According to r2SCAN+D3(BJ), triclinic TiSOCl6 (space group #2) ((001) in-plane biaxial strain of -2%) has a longest S–X distance (X = first-shell neighbor) of 1.460 Å and a lattice strain perpendicular to the (001) planes of 1.699 %.
At the PET-OMat-S (machine-learned potential) level, SrAuP (space group P63/mmc) shows a bulk modulus B of 65 GPa.
According to PBEsol, tetragonal Ca2Sr2Sb2S (space group #139) (remark: without LO-TO splitting) has an ω_max(Γ) of 414 cm^-1.
At the MACE-MPA-0 (machine-learned potential) level, AlB2-type niobium diboride (space group #191) (+3.6% biaxial (10-10) strain at constant perpendicular cell length) shows a strain energy per atom of 48.72 meV per atom and a mean in-plane normal stress in the tension-positive convention of 21.70 GPa.
At the PBEsol level, orthorhombic AlAgRu3Mo3 (space group #25) (applied [010]–[001] shear of +3%) shows a theoretical bandgap energy of 0.00 eV.
At the PBEsol level, Mn2RuZnC (space group P4/mmm) (remark: not the ground state; without LO-TO splitting) shows an ω_max(Γ) of 706 cm^-1.
According to AK13, Al2NP (space group R3m) has a strong-absorption edge at α = 10 × 10⁴ cm⁻¹ of 3.473 eV, a reflectance at 589 nm of 20.07 %, a n(589 nm) of 2.623, an optical constant k at λ = 589 nm of 0.011, a n(193 nm) of 2.633 and an optical constant k at λ = 193 nm of 2.169.
At the optB88-vdW level, 6R-tantalum diselenide (space group #160) (under 3 GPa pressure) shows an electronic DOS in a window of about ±0.2 eV centered on the Fermi energy of 0.588 states/eV per atom.
According to PBEsol, Nb4HgAlC2 (space group P-6m2) has a V/N of 14.9 A^3/atom.
According to r2SCAN-L, orthorhombic PtCoMnHf (space group #47) has a magnetic moment per atom of 0.96 μB per atom.
At the HLE17 level, K2TlPO4 (space group Imm2) (+0.75% biaxial strain in the (001) plane) shows an electron effective mass of 1.09 m0.
According to LDA, monoclinic tungsten diarsenide (space group #12) ((001) in-plane biaxial strain of +1.6%) has an electronic DOS in a window of about ±0.2 eV centered on the Fermi energy of 0.442 states/eV per atom.
According to PBEsol, orthorhombic ZnPb3Se3Te (space group #25) (remark: doubtful: the gap is so narrow that the bands may be inverted) has a hole eff. mass (directional harmonic avg.) of 0.493 m0.
At the revTPSS level, orthorhombic TaY3Se7 (space group #63) (remark: doubtful: it includes the strain energy of another functional's geometry) shows a formation enthalpy of -1.44 eV atom⁻¹.
According to HSEsol, AgGaS2 (space group R3m) (on the lattice of AgAlS2) has an electron effective mass of 0.29 m0.
According to HSE06, monoclinic Cu6Ni (space group #12) (remark: doubtful: it includes the strain energy of another functional's geometry) has a formation enthalpy of 0.05 eV atom⁻¹.
At the HSE06+D3 level, monoclinic C4H4FN3O (space group #14) (under 6 GPa pressure) shows a theoretical bandgap energy of 4.33 eV.
At the r²SCAN level, orthorhombic Ga2NiBa (space group #63) shows a longest Ni–X distance (X = first-shell neighbor) of 2.482 Å.
At the sX-LDA level, trigonal AlIn2N2As (space group #156) shows a theoretical bandgap energy of 0.00 eV.
According to rSCAN, LaNiCuSi2 (space group P4/nmm) (+1.5% biaxial strain in the (001) plane, other dimensions held) has an electronic DOS in a window of about ±0.2 eV centered on the Fermi energy of 0.384 states/eV per atom.
According to PBEsol, elpasolite Cs2NaYBr6 (space group Fm-3m) (remark: doubtful) has a hole eff. mass (directional harmonic avg.) of 1.309 m0.
At the r²SCAN level, tetragonal Al5Ti3Pt2 (space group #123) shows a V/N of 15.4 A^3/atom.
At the r²SCAN level, monoclinic TiCaBr5 (space group #15) (remark: doubtful) shows a hole eff. mass (directional harmonic avg.) of 4.550 m0.
According to PET-OMat-S (machine-learned potential), orthorhombic BiCu2BaSb (space group #59) (remark: without LO-TO splitting) has an ω_max(Γ) of 173 cm^-1.
At the r2SCAN+D3(BJ) level, monoclinic Y5Te7 (space group #12) shows an electronic DOS in a window of about ±0.4 eV centered on the Fermi energy of 0.278 states/eV per atom.
According to r²SCAN, rhombohedral SnCr2NiO6 (space group #146) ((11-20) in-plane biaxial strain of +1.5%) has a unit-cell parameter a of 5.155 Å, a lattice parameter c of 13.96 Å, a calculated density of 5.935 g cm⁻³, a mean NN distance of 1.994 Å, a shortest Sn–X distance (X in the first shell) of 2.029 Å and a longest Sn–X distance (X = first-shell neighbor) of 2.151 Å.
According to LDA, triclinic Sc2Y5LaO12 (space group #1) (under 9 GPa pressure) has a theoretical bandgap energy of 4.47 eV.
According to r2SCAN+D3(BJ), C4H4As8 (space group P21/c) (at 4 GPa) has a longest As–X distance (X = first-shell neighbor) of 2.714 Å and a change in cell volume of -16.09 %.
At the LDA level, GaCoF6 (space group R-3) shows a magnetic moment per atom of 0.50 μB per atom.
When unstrained ZnO (zinc blende, F-43m) is measured, the band gap is 3.27 eV. According to HSE06, zinc-blende ZnO (applied [110]–[001] shear of +3.38%) has a theoretical bandgap energy of 2.35 eV.
At the HSE06 level, tetragonal CdPb2SSe2 (space group #107) ((001) in-plane biaxial strain of +1.6%) shows a theoretical lowest direct band-gap energy E_dir of 1.467 eV.
According to PBEsol, hexagonal AlZnY (space group #194) has an electronic DOS in a window of about ±0.4 eV centered on the Fermi energy of 0.580 states/eV per atom.